the Gd-Pt compound Gd2Pt (Pnma, no. 62) was studied in r²SCAN, where its ε_2 at 0.5 eV excluding the intraband (Drude) term equals 45, its ε_2 at 0.75 eV excluding the intraband (Drude) term equals 32, its ε_2 at 1 eV excluding the intraband (Drude) term equals 25, its ε_2 at 1.25 eV excluding the intraband (Drude) term equals 25, its ε_2 at 1.5 eV excluding the intraband (Drude) term equals 24 and its ε_2 at 2 eV excluding the intraband (Drude) term equals 15. Within r²SCAN, Nb4Co4Si7 (niobium cobalt silicide) (I4/mmm, no. 139) is found to have an ε_2 at 0.5 eV excluding the intraband (Drude) term of 75, an ε_2 at 0.75 eV excluding the intraband (Drude) term of 44, an ε_2 at 1 eV excluding the intraband (Drude) term of 35, an ε_2 at 1.25 eV excluding the intraband (Drude) term of 29, an ε_2 at 1.5 eV excluding the intraband (Drude) term of 23 and an ε_2 at 2 eV excluding the intraband (Drude) term of 19. Within r²SCAN, Ca2Pd5Au5 (Pmmm) is found to have an ε_2 at 3 eV excluding the intraband (Drude) term of 9.5 and an ε_2 at 5 eV excluding the intraband (Drude) term of 4.5. CaYPd (I4mm) was studied in r²SCAN, where its ε_2 at 0.5 eV excluding the intraband (Drude) term equals 47, its ε_2 at 0.75 eV excluding the intraband (Drude) term equals 22, its ε_2 at 1 eV excluding the intraband (Drude) term equals 21, its ε_2 at 1.25 eV excluding the intraband (Drude) term equals 28, its ε_2 at 1.5 eV excluding the intraband (Drude) term equals 18 and its ε_2 at 2 eV excluding the intraband (Drude) term equals 7.9. Within r2SCAN+rVV10, La8P3OSe4 (R-3m, no. 166) is found to have an ε_2 at 3 eV excluding the intraband (Drude) term of 4.6 and an ε_2 at 5 eV excluding the intraband (Drude) term of 6.5. Within r²SCAN, Sc3ZnAl3Ge2 (P-62m) is found to have an ε_2 at 0.5 eV excluding the intraband (Drude) term of 24, an ε_2 at 0.75 eV excluding the intraband (Drude) term of 29, an ε_2 at 1 eV excluding the intraband (Drude) term of 27, an ε_2 at 1.25 eV excluding the intraband (Drude) term of 30, an ε_2 at 1.5 eV excluding the intraband (Drude) term of 25 and an ε_2 at 2 eV excluding the intraband (Drude) term of 31. Within r²SCAN, Ba2Zn3Si (barium zinc silicide) (Fmmm, no. 69) is found to have an ε_2 at 3 eV excluding the intraband (Drude) term of 7.6 and an ε_2 at 5 eV excluding the intraband (Drude) term of 5.8. the Nb-Ni-Ga compound NbNiGa (P-6m2, no. 187) was studied in r²SCAN, where its ε_2 at 0.5 eV excluding the intraband (Drude) term equals 50, its ε_2 at 0.75 eV excluding the intraband (Drude) term equals 53, its ε_2 at 1 eV excluding the intraband (Drude) term equals 40, its ε_2 at 1.25 eV excluding the intraband (Drude) term equals 31, its ε_2 at 1.5 eV excluding the intraband (Drude) term equals 26 and its ε_2 at 2 eV excluding the intraband (Drude) term equals 27. the Ba-Ca-Mg compound BaCa10Mg2 (Fmmm, no. 69) was studied in r²SCAN, where its ε_2 at 3 eV excluding the intraband (Drude) term equals 1.8 and its ε_2 at 5 eV excluding the intraband (Drude) term equals 3.1. Pt4AuSe8 (platinum gold selenide) (F-43m, no. 216) was studied in r²SCAN, where its ε_2 at 3 eV excluding the intraband (Drude) term equals 13 and its ε_2 at 5 eV excluding the intraband (Drude) term equals 5.3. Within r²SCAN, Au5GaBi (P4/mmm) is found to have an ε_2 at 0.5 eV excluding the intraband (Drude) term of 95, an ε_2 at 0.75 eV excluding the intraband (Drude) term of 64, an ε_2 at 1 eV excluding the intraband (Drude) term of 58, an ε_2 at 1.25 eV excluding the intraband (Drude) term of 39, an ε_2 at 1.5 eV excluding the intraband (Drude) term of 27 and an ε_2 at 2 eV excluding the intraband (Drude) term of 17. Within r²SCAN, the Sc-Mg-Pd-Zn compound ScMg2Pd2Zn2 (C2/m, no. 12) is found to have an ε_2 at 0.5 eV excluding the intraband (Drude) term of 30, an ε_2 at 0.75 eV excluding the intraband (Drude) term of 20, an ε_2 at 1 eV excluding the intraband (Drude) term of 23, an ε_2 at 1.25 eV excluding the intraband (Drude) term of 25, an ε_2 at 1.5 eV excluding the intraband (Drude) term of 36 and an ε_2 at 2 eV excluding the intraband (Drude) term of 18. the Pt-Ag-Sn compound Pt9AgSn2 (P4/mmm, no. 123) was studied in r²SCAN, where its ε_2 at 0.5 eV excluding the intraband (Drude) term equals 46, its ε_2 at 0.75 eV excluding the intraband (Drude) term equals 46, its ε_2 at 1 eV excluding the intraband (Drude) term equals 32, its ε_2 at 1.25 eV excluding the intraband (Drude) term equals 31, its ε_2 at 1.5 eV excluding the intraband (Drude) term equals 46 and its ε_2 at 2 eV excluding the intraband (Drude) term equals 35. Ba2Pd6GeSb (C2/m, no. 12) was studied in r²SCAN, where its ε_2 at 0.5 eV excluding the intraband (Drude) term equals 41, its ε_2 at 0.75 eV excluding the intraband (Drude) term equals 28, its ε_2 at 1 eV excluding the intraband (Drude) term equals 18, its ε_2 at 1.25 eV excluding the intraband (Drude) term equals 18, its ε_2 at 1.5 eV excluding the intraband (Drude) term equals 16 and its ε_2 at 2 eV excluding the intraband (Drude) term equals 17. Within r²SCAN, the Mg-Zr-In compound Mg3ZrIn4 (I4/mmm, no. 139) is found to have an ε_2 at 3 eV excluding the intraband (Drude) term of 20 and an ε_2 at 5 eV excluding the intraband (Drude) term of 3.7. Mg2Zn3Ga2 (C2/m) was studied in r²SCAN, where its ε_2 at 3 eV excluding the intraband (Drude) term equals 15 and its ε_2 at 5 eV excluding the intraband (Drude) term equals 2.7. HfTaN2 (hafnium tantalum nitride) (Pbcm, no. 57) was studied in r²SCAN, where its ε_2 at 3 eV excluding the intraband (Drude) term equals 10 and its ε_2 at 5 eV excluding the intraband (Drude) term equals 9.2. the Ga-Al compound Ga5Al6 (C2/m, no. 12) was studied in r²SCAN, where its ε_2 at 3 eV excluding the intraband (Drude) term equals 6.4 and its ε_2 at 5 eV excluding the intraband (Drude) term equals 1.3. Within r2SCAN+rVV10, SrBi2Cu2O4Se2 (I4/mmm, no. 139) is found to have an ε_2 at 3 eV excluding the intraband (Drude) term of 1.2 and an ε_2 at 5 eV excluding the intraband (Drude) term of 6.0. SrCu2GaSe4 (I-42m) was studied in r²SCAN, where its ε_2 at 0.5 eV excluding the intraband (Drude) term equals 15, its ε_2 at 0.75 eV excluding the intraband (Drude) term equals 6.5, its ε_2 at 1 eV excluding the intraband (Drude) term equals 1.4, its ε_2 at 1.25 eV excluding the intraband (Drude) term equals 1.7, its ε_2 at 1.5 eV excluding the intraband (Drude) term equals 1.8 and its ε_2 at 2 eV excluding the intraband (Drude) term equals 3.1. CaLa3Zn4 (P4/mmm) was studied in r²SCAN, where its ε_2 at 0.5 eV excluding the intraband (Drude) term equals 76, its ε_2 at 0.75 eV excluding the intraband (Drude) term equals 46, its ε_2 at 1 eV excluding the intraband (Drude) term equals 31, its ε_2 at 1.25 eV excluding the intraband (Drude) term equals 27, its ε_2 at 1.5 eV excluding the intraband (Drude) term equals 23 and its ε_2 at 2 eV excluding the intraband (Drude) term equals 20. Within r²SCAN, the Li-Ca-Zn compound Li3CaZn8 (P3m1, no. 156) is found to have an ε_2 at 0.5 eV excluding the intraband (Drude) term of 138, an ε_2 at 0.75 eV excluding the intraband (Drude) term of 105, an ε_2 at 1 eV excluding the intraband (Drude) term of 47, an ε_2 at 1.25 eV excluding the intraband (Drude) term of 32, an ε_2 at 1.5 eV excluding the intraband (Drude) term of 30 and an ε_2 at 2 eV excluding the intraband (Drude) term of 20. Within r²SCAN, Y5Rh6Zn (Immm) is found to have an ε_2 at 0.5 eV excluding the intraband (Drude) term of 97, an ε_2 at 0.75 eV excluding the intraband (Drude) term of 60, an ε_2 at 1 eV excluding the intraband (Drude) term of 39, an ε_2 at 1.25 eV excluding the intraband (Drude) term of 27, an ε_2 at 1.5 eV excluding the intraband (Drude) term of 18 and an ε_2 at 2 eV excluding the intraband (Drude) term of 12. Within r²SCAN, the K-Pd-Sn compound KPdSn (C2/m, no. 12) is found to have an ε_2 at 3 eV excluding the intraband (Drude) term of 5.9 and an ε_2 at 5 eV excluding the intraband (Drude) term of 4.1.